Computed values

Within r²SCAN+rVV10, Sr3ZnGa [Cmcm] is found to have an atomic volume of 33.5 A^3/atom.